| formula | symmetry | system | theory | remark | result |
|---|---|---|---|---|---|
| Ge3Si5 | Pmm2 | neutral Si vacancy (site 5 of 5), 32-atom cell | DFT-PBEsol | - | theoretical energy of the lowest unoccupied state relative to the highest occupied state 0.000 eV |
| InN | No. 36 | nitrogen-site sulfur, biaxial ε∥ = -2.25% on (11-20), doping level 1/16 | DFT-PBE | - | theoretical energy of the lowest unoccupied state relative to the highest occupied state 0.000 eV |
| ordered Zr0.5Ti0.5SiO4 | No. 6 | oxygen-site nitrogen (site 5 of 6), dopant: N, 12.5% | PBE0 | - | theoretical energy of the lowest unoccupied state relative to the highest occupied state 3.619 eV; total spin moment per cell 1 μ_B; maximum local spin moment 0.553 μ_B |
| ordered In0.25Ga0.75Se0.5S0.5 | No. 156 | selenium-site arsenic (site 1 of 2), 1-in-8 replacement | PBE+D3(BJ) | doubtful: the moment doesn't fit the electron count, so bands are partly filled on this k-mesh | theoretical energy of the lowest unoccupied state relative to the highest occupied state 0.000 eV; theoretical widest gap in the density of states around EF 0.278 eV |
| In6As5Sb | No. 6 | indium-site cadmium (site 3 of 6), dopant: Cd, 8.33% | DFT-PBEsol | - | theoretical energy of the lowest unoccupied state relative to the highest occupied state 0.000 eV |
| Ge3Si4 | No. 160 | silicon-site phosphorus (site 3 of 8), dopant: P, 4.17% | RPBE | - | theoretical energy of the lowest unoccupied state relative to the highest occupied state 0.000 eV |
| rock-salt SnTe | Fm-3m | neutral Li interstitial, 32-atom cell | DFT-PBE | - | theoretical energy of the lowest unoccupied state relative to the highest occupied state 0.000 eV |
| Ge5Si | No. 44 | neutral silicon self-interstitial, biaxially strained by -0.75% in the (001) plane, cell of 54 atoms | GFN1-xTB (tight binding) | - | theoretical energy of the lowest unoccupied state relative to the highest occupied state 0.000 eV |
| GeSi2O6 | No. 5 | oxygen-site nitrogen (site 3 of 3), dopant: N, 2.78% | HSE06@PBE | - | theoretical energy of the lowest unoccupied state relative to the highest occupied state 3.109 eV; total spin moment per cell 1 μ_B; maximum local spin moment 0.297 μ_B |
| BiSb5Te6 | No. 156 | tellurium-site selenium (site 1 of 6), 1-in-18 replacement | HSE06@PBE | doubtful: the step to a band edge, which was taken from another method's bands, may not hold here | theoretical energy of the lowest unoccupied state relative to the highest occupied state 0.092 eV |
| AlGaInSb3 | No. 44 | neutral antimony self-interstitial, simulation box of 30 atoms | DFT-PBE | - | theoretical energy of the lowest unoccupied state relative to the highest occupied state 0.000 eV |
| In2GaN3 | P3m1 | - | PBEsol+D3(BJ) | - | theoretical energy of the lowest unoccupied state relative to the highest occupied state 0.030 eV |
| In3AsSb2 | No. 8 | ε_biaxial = +2.25%, strain plane (001) | DFT (LDA) | doubtful: the k-points may have missed a band edge, or a crossing of bands | theoretical energy of the lowest unoccupied state relative to the highest occupied state 0.064 eV |
| ZnSiN2 | P3m1 | In substituting for Si, under -0.75% of biaxial strain in the (0001) plane (on the ordered crystal's own axes), 11.1% In | PBEsol0 | - | theoretical energy of the lowest unoccupied state relative to the highest occupied state 0.000 eV |
| ordered Sn0.5Si1.5Ge3Pb | No. 157 | lead-site gallium, 1-in-6 replacement | DFT-PBEsol | - | theoretical energy of the lowest unoccupied state relative to the highest occupied state 0.000 eV |
| ordered AlP0.5As0.5 | No. 115 | aluminum-site titanium (next to 4 P), 1-in-16 replacement | hybrid DFT (HSE06) | - | theoretical energy of the lowest unoccupied state relative to the highest occupied state 1.622 eV; total spin moment per cell 1 μ_B; maximum local spin moment 0.851 μ_B |